compound, space group, lab value, functional, result
Bi3Nb12ReO36, P1, -, r2SCAN meta-GGA, mass density 6.22 g/cm3; ΔE vs. competing phases 62 meV/atom; cohesive energy per atom 6.28 eV/atom
RuIr, P-6m2, -, r2SCAN meta-GGA, mass density 17.59 g/cm3; ΔE vs. competing phases 21 meV/atom; cohesive energy per atom 6.72 eV/atom; D(E_F) 0.88 per eV per atom
TaV2C, P-3m1, -, r2SCAN meta-GGA, mass density 9.56 g/cm3; ΔE vs. competing phases 190 meV/atom; cohesive energy per atom 6.53 eV/atom; D(E_F) 0.82 per eV per atom
AgZnGaSe3, Cm, -, r²SCAN+rVV10, mass density 5.58 g/cm3; ΔE vs. competing phases 21 meV/atom; cohesive energy per atom 3.26 eV/atom
Mn6Si2B, P-62m, -, r2SCAN meta-GGA, mass density 6.11 g/cm3; ΔE vs. competing phases 37 meV/atom; cohesive energy per atom 4.18 eV/atom; D(E_F) 0.44 per eV per atom
LuSc(BO3)2, R-3, -, r2SCAN meta-GGA, mass density 5.28 g/cm3; ΔE vs. competing phases 4 meV/atom; cohesive energy per atom 7.08 eV/atom
Y2P4O13, C2/c, -, r²SCAN+rVV10, mass density 3.49 g/cm3; ΔE vs. competing phases 21 meV/atom; cohesive energy per atom 6.08 eV/atom
ThCo2Ge2, I4/mmm, -, r2SCAN meta-GGA, mass density 9.86 g/cm3; ΔE vs. competing phases -54 meV/atom; cohesive energy per atom 5.20 eV/atom; D(E_F) 0.51 per eV per atom
NaCu2O2, Pnma, -, r2SCAN meta-GGA, mass density 5.11 g/cm3; ΔE vs. competing phases -31 meV/atom; cohesive energy per atom 3.91 eV/atom
lanthanum oxytelluride, I4/mmm, -, r2SCAN meta-GGA, mass density 6.47 g/cm3; ΔE vs. competing phases -219 meV/atom; cohesive energy per atom 6.46 eV/atom
Mg24Ni7VO32, Pm-3m, -, r²SCAN+U, mass density 4.36 g/cm3; ΔE vs. competing phases 17 meV/atom
MnFe4SiB2, I4/mcm, -, r2SCAN meta-GGA, mass density 6.90 g/cm3; ΔE vs. competing phases 31 meV/atom; cohesive energy per atom 5.15 eV/atom; D(E_F) 0.49 per eV per atom
BaY2NiO5, Immm, -, r2SCAN meta-GGA, mass density 6.14 g/cm3; ΔE vs. competing phases 11 meV/atom; cohesive energy per atom 6.28 eV/atom
Hf6FeGa2, P-62m, -, GGA-PBEsol, mass density 12.58 g/cm3; ΔE vs. competing phases -7 meV/atom; D(E_F) 1.08 per eV per atom
Bi2NiO6, P42/mnm, -, r²SCAN+U, mass density 8.38 g/cm3; ΔE vs. competing phases 13 meV/atom
B20 MnSi, P213, density = 5.9 g/cm³ (given as specific gravity), r2SCAN meta-GGA, mass density 5.83 g/cm3; ΔE vs. competing phases -11 meV/atom; cohesive energy per atom 4.28 eV/atom; D(E_F) 0.25 per eV per atom
L12 YPd3, Pm-3m, -, r2SCAN meta-GGA, mass density 9.87 g/cm3; ΔE vs. competing phases -109 meV/atom; cohesive energy per atom 4.99 eV/atom; D(E_F) 0.31 per eV per atom
ErRhGe, Pnma, -, r2SCAN meta-GGA, mass density 10.43 g/cm3; ΔE vs. competing phases -32 meV/atom; D(E_F) 0.37 per eV per atom
NiTi6N4, I4/mmm, -, r2SCAN meta-GGA, mass density 5.55 g/cm3; ΔE vs. competing phases 62 meV/atom; cohesive energy per atom 6.23 eV/atom; D(E_F) 0.43 per eV per atom
CsNdS2, P63/mmc, -, r²SCAN+rVV10, mass density 4.60 g/cm3; ΔE vs. competing phases -145 meV/atom
GeClF3, Cmc21, -, r²SCAN+rVV10, mass density 2.99 g/cm3; ΔE vs. competing phases 39 meV/atom; cohesive energy per atom 3.76 eV/atom
Na2Sn2Se3, P21/c, -, r2SCAN meta-GGA, mass density 4.31 g/cm3; ΔE vs. competing phases 59 meV/atom; cohesive energy per atom 3.09 eV/atom
Cs2CaF4, I4/mmm, -, r2SCAN meta-GGA, mass density 4.23 g/cm3; ΔE vs. competing phases -2 meV/atom; cohesive energy per atom 4.48 eV/atom
Cu2CoTeO6, I212121, -, r²SCAN+U, mass density 6.19 g/cm3; ΔE vs. competing phases 4 meV/atom